Calculated properties

Compound & Space group & System & Functional & Remark & Electron effective mass [m_e] \\
\hline
Al2BiLaO6 & P-3m1, #164 & - & DFT (PBEsol) & - & 0.45 \\
Al2SeS & R3m, #160 & - & DFT (LDA) & - & 0.44 \\
LaLi3PAs & P3m1, #156 & - & DFT (LDA) & - & 0.29 \\
Ga5AlP6 & Cm & -1% uniaxial strain along [010] & DFT (PBE) & doubtful & 0.34 \\
zirconium titanate (ZrTiO4) & Cmmm, #65 & +0.5% biaxial strain in the (001) plane & DFT (PBEsol) & doubtful & 0.88 \\
hafnium zirconate (HfZrO4) & P-4m2, #115 & +3% uniaxial strain along [001] & DFT (PBE) & - & 0.98 \\
Mo3WTe8 & Pmm2, #25 & - & GLLB-SC & doubtful & 0.52 \\
Al6PAs5 & Pm, #6 & -4.5% biaxial strain in the (001) plane & DFT (PBEsol) & - & 0.29 \\
lead dichloride (PbCl2) & Fm-3m, #225 & - & RPBE & - & 0.55 \\
cristobalite-type AlPO4 & I-4 & - & DFT (r2SCAN) & - & 0.56 \\
SnTiSr2O6 & P4mm, #99 & +2.25% biaxial strain in the (001) plane, other dimensions held & DFT (LDA) & doubtful & 0.66 \\
GaSc4YN6 & C2, #5 & - & revPBE & doubtful & 0.30 \\
MgMnSeTe & Pmm2 & - & DFT (LDA) & - & 0.51 \\
MgZnO2 & R-3m & +1% biaxial strain in the (0001) plane & DFT (PBE) & - & 0.26 \\
MoSeTe & - & sheet, +0.75% uniaxial strain in its plane, at right angles to a shortest lattice vector & DFT (PBE) & - & 0.59 \\
ferroelectric LN & R3c, #161 & at 1.5 GPa & DFT (PBE) & doubtful & 1.09 \\